Pd2AuAg (Fm-3m), with the lattice vectors of Pd2AuIn / RPBE (remark: doubtful) / mean density of states in a window of roughly ±0.2 eV centred on E_F: 0.514 states/eV per atom / Fermi velocity averaged over the Fermi surface: 3.429 10⁵ m/s
WTaC2 (P4/mmm), with the lattice vectors of NbTaC2 / revPBE / mean density of states in a window of roughly ±0.2 eV centred on E_F: 0.431 states/eV per atom / Fermi velocity averaged over the Fermi surface: 7.831 10⁵ m/s
Al4NbRu5 (P4/m) / PBEsol / mean density of states in a window of roughly ±0.2 eV centred on E_F: 0.568 states/eV per atom
ordered Cu3P1.5As0.5 (R-3m) / PBE (remark: doubtful) / mean density of states in a window of roughly ±0.2 eV centred on E_F: 0.597 states/eV per atom
Mn2NiCu (R3m) / PBEsol / mean density of states in a window of roughly ±0.2 eV centred on E_F: 1.231 states/eV per atom / Fermi velocity averaged over the Fermi surface: 2.430 10⁵ m/s
Pd3Bi2CuSn2 (Pmm2) / PBEsol / mean density of states in a window of roughly ±0.2 eV centred on E_F: 0.456 states/eV per atom
TaWSSe3 (P3m1), biaxially strained by +1.5% in the (0001) plane / r²SCAN+rVV10 / mean density of states in a window of roughly ±0.2 eV centred on E_F: 0.406 states/eV per atom / energy difference ΔE with respect to the unstrained lattice: 6.911 meV/atom / mean in-plane stress (negative in compression): 3.529 GPa
AlCu (Pm-3m) / WC / mean density of states in a window of roughly ±0.2 eV centred on E_F: 0.340 states/eV per atom / Fermi velocity averaged over the Fermi surface: 9.536 10⁵ m/s
VNbO4 (Cmmm) / r2SCAN / mean density of states in a window of roughly ±0.2 eV centred on E_F: 0.406 states/eV per atom / electron spin polarization in an energy window around E_F: 82.21 % / largest local magnetic moment (spin contribution): 1.635 μ_B
Cu2TlSe2 (I4/mmm), biaxially strained by -1.2% in the (100) plane / LDA (VWN) / mean density of states in a window of roughly ±0.2 eV centred on E_F: 0.459 states/eV per atom
B2 CoAl (Pm-3m) / PBEsol / mean density of states in a window of roughly ±0.2 eV centred on E_F: 0.406 states/eV per atom / Fermi velocity averaged over the Fermi surface: 2.955 10⁵ m/s / Voigt–Reuss–Hill shear modulus: 118.7 GPa / modulus of elasticity (Hill average): 295.8 GPa / c11: 303.3 GPa / c12: 139.5 GPa [lab value: Young's modulus 300 GPa (B2, 250 K)]
HfSnS4 (P-4m2) / PBEsol / mean density of states in a window of roughly ±0.2 eV centred on E_F: 0.110 states/eV per atom